First-principles data

Calculations on ordered Hf₀.₅Zr₀.₅I₂Cl (space group C2) (biaxial ε∥ = +1%, (001) plane) with r²SCAN+D3(BJ) yield an energy difference ΔE with respect to the unstrained lattice of 0.177 meV per atom and a mean in-plane stress σ∥ (positive = tensile) of 0.186 GPa.

With DFT (r2SCAN), we obtain for Bi₂AgF₈ (space group C2/m) (at 20 gigapascals) a distance from fluorine to the furthest atom in its first coordination sphere of 2.995 Å and a ΔV/V of -18.00 %.

With PBEsol+SOC, we obtain for CrCu3 (space group I4/mmm) a total magnetic moment per atom of 0.00 μB per atom.

Calculations on Pt₆CoCr (space group P4mm) with r²SCAN-L yield a density of states N(E) averaged over approximately EF ± 0.4 eV of 1.101 states/eV per atom and a maximum local spin moment of 2.904 μB.